Compound; Symmetry; System; Theory; Remark; Result
alpha-quartz SiO2; P3221; C on Si's site next to F on O's site, charge +1, C1 symmetry, local vibrational mode: the 3rd highest of 4, mostly of atoms other than the defect's C and F; HSE06 at r2SCAN's lattice; "its lab check passed, but had no case like this; may lie within the host's longitudinal optical band"; harmonic wavenumber 1274 cm-1
sub-stoichiometric tetragonal ZrO2 (P42/nmc) with 1.56% uncompensated vacancies on O sites; -; clamped to the polar phase's (111) plane at +2% biaxial strain, in its own lowest orientation, Zr32O63 cell; r2SCAN+rVV10; not checked against measurements; "shortest edge of the pseudocubic cell 5.113 Å; middle edge of the pseudocubic cell 5.114 Å; longest edge of the pseudocubic cell 5.242 Å"
rhombohedral perovskite LaAlO3; -; V(Al)-H(i) associate, in its lowest form at each charge; HSE06; "rough, as the host's stress is far from linear; it may have changed its form; not checked against measurements"; change in formation energy at -2% biaxial strain in the (001) plane (charge -2, Fermi level at the valence band top) 119 meV
β-Si3N4(0001) (6.0 OH/nm², 6.0 NH/nm²); -; ordered monolayer of the silanetriol C11H26O4Si (O-H* + R-Si(OH)3 → O-Si(OH)2R* + H2O, R = 11-hydroxyundecyl), 4 molecules per nm², 2 per cell; BEEF-vdW on rev-vdW-DF2 geometries; "this kind of calculation missed its lab check; such changes were mostly too negative; the silanes aren't cross-linked"; change in work function on coating (the step in the vacuum level, with no band bending) -0.99 eV
Si at the Σ13 (431)[-111] symmetric tilt grain boundary in bcc Mo; -; most stable interstitial site, one solute atom per 1.01 nm²; r2SCAN; this method missed its lab check; segregation energy from a substitutional site in bulk Mo (negative if bound) 0.23 eV
an O vacancy with added NH near the interface of amorphous SiO2 on amorphous InGaZnO4; -; 1.2 Å into the amorphous InGaZnO4 from interface 2; HSE06; "one site in one model; shallow levels aren't counted; the passivant doesn't stay bonded at the defect"; "stable charge with the Fermi level at the VBM of amorphous InGaZnO4 2 e; stable charge with the Fermi level at the CBM of amorphous InGaZnO4 0.00 e"
unsupported 7-cation-layer Hf0.5Zr0.5O2 (100) slab cleaved from the antipolar Pbca phase; -; indexed on a 10.0 × 5.2 × 5.1 Å cell, Hf and Zr in alternate planes, bare; one-shot HSE06 on r2SCAN+rVV10 orbitals and geometries; "this method missed its lab check; the k-mesh can miss a band edge"; "ionisation energy (from the bulk band edge, face with the higher vacuum level) 8.67 eV; ionisation energy (from the bulk band edge, face with the lower vacuum level) 8.53 eV"
gaseous SbPhCl2; -; name: dichloro(phenyl)antimony; B2GP-PLYP-D3(BJ)//ωB97X-D3(BJ); not checked against measurements; "vertical ionization energy 9.50 eV; adiabatic ionization energy 8.94 eV; vertical electron affinity 0.31 eV; adiabatic electron affinity 1.68 eV; anion vertical detachment energy 3.21 eV"